Calculated properties

formula & system & functional & remark & Co 2p3/2 binding energy shift relative to the substrate peak [eV] \\
\hline
pristine Co(0001) & surface Co atom (bonded to 9 Co, and to Si of the adsorbate; level with the adsorbate-free surface's top heavy atom) beside reacted SiMe3(NHSiMe3) (split into C5H16NSi2 (on Co) and CH3 (on Co)), adsorbed at a surface density of 0.68 × 10¹⁴ per cm² & PBEsol ΔSCF on r2SCAN+rVV10 geometries & its lab check passed, but had no case like this; other products may be lower; about the mean of a spin-split line & -0.07 \\